rhombohedral CdCl2 (R-3m, rhombohedral) | r²SCAN+rVV10 | nearest neighbours (Cd–Cl) 2.64 Å
triclinic LiIn(IO3)4 (P-1, triclinic) | r²SCAN+rVV10 | nearest neighbours (I–O) 1.80 Å | nearest neighbours (Li–O) 2.08 Å | nearest neighbours (In–O) 2.14 Å
orthorhombic Ag5SbS4 (Cmc21, orthorhombic) | r2SCAN | nearest neighbours (Sb–S) 2.45 Å | nearest neighbours (Ag–S) 2.48 Å
cubic Ba2AlRuO6 (Fm-3m, cubic) | r2SCAN | nearest neighbours (Al–O) 1.96 Å | nearest neighbours (Ru–O) 1.99 Å | nearest neighbours (Ba–O) 2.79 Å
YCoTeO6 (P-31c) | r²SCAN+U | nearest neighbours (Co–O) 1.91 Å | nearest neighbours (Te–O) 1.93 Å | nearest neighbours (Y–O) 2.29 Å
orthorhombic Cd2ZnS3 (Imm2, orthorhombic) | r2SCAN | nearest neighbours (Zn–S) 2.33 Å | nearest neighbours (Cd–S) 2.53 Å
rhombohedral Ba3V2S8 (R-3m, rhombohedral) | r²SCAN+rVV10 | nearest neighbours (V–S) 2.13 Å | nearest neighbours (Ba–S) 3.06 Å
trigonal CaNi2F6 (P-31m, trigonal) | r²SCAN+U | nearest neighbours (Ni–F) 2.01 Å | nearest neighbours (Ca–F) 2.28 Å
Sr2SnSe3F2 (Pnma) | r2SCAN | nearest neighbours (Sn–Se) 2.49 Å | nearest neighbours (Sr–F) 2.54 Å
tetragonal Sr2Nb5O9 (P4/mmm, tetragonal) | r2SCAN | nearest neighbours (Nb–O) 1.94 Å | nearest neighbours (Sr–O) 2.77 Å
spinel Tm2MgSe4 | r²SCAN+rVV10 | nearest neighbours (Mg–Se) 2.58 Å | nearest neighbours (Tm–Se) 2.81 Å
monoclinic Ba3Se4I2 (C2/c, monoclinic) | r²SCAN+rVV10 | nearest neighbours (Se–Se) 2.39 Å | nearest neighbours (Ba–Se) 3.23 Å | nearest neighbours (Ba–I) 3.52 Å